DFT results

Crystal & Case & Functional & Remark & Decadic logarithm of the rate coefficient in s⁻¹ for reaction out of the adsorbed state at 250 °C \\
\hline
amorphous SiO₂ with 4.1 OH/nm² & reaction O-[C4H12NSi]* + Ru(EtCp)(NC4H4) → O-Ru(NC4H4)* + [C4H12NSi]EtCp (Ru(EtCp)(NC4H4) = (ethylcyclopentadienyl)(pyrrolyl)ruthenium) at a full inhibitor layer of bis(dimethylamino)dimethylsilane (bound by SiMe2(NMe2)2 + H* → SiC4H12N* + C2H7N; 2.1 per nm²), surface cell area 1.45 nm², p = 10 Pa & transition-state theory on HSE06-D3(BJ)//r2SCAN+rVV10 & not checked against measurements; a higher saddle may lie on the way; from a constrained structure, not a true saddle; one patch of a glass that a learned potential made; the slab has a lower form; with estimated vibrations & -25.7 \\
amorphous Si3N4 with 4.3 NH2 and 4.3 NH per nm² & reaction N-H* + HfCp(NMe2)3 → N-Hf(C5H5)(NMe2)2* + HNMe2 (HfCp(NMe2)3 = (cyclopentadienyl)tris(dimethylamido)hafnium) at a full inhibitor layer of butyltrihydroxysilane (bound by Si(nBu)(OH)3 + NH2* → SiC4H11O3* + NH3; 3.4 per nm²), 1.16 nm² cell, gas at 10 Pa & transition-state theory on rev-vdW-DF2//r2SCAN+rVV10 & not checked against measurements; from a constrained structure, not a true saddle; its edge-sharing tetrahedra may be unusually reactive; one patch of a glass that a learned potential made; the slab has a lower form; with estimated vibrations & -57.4 \\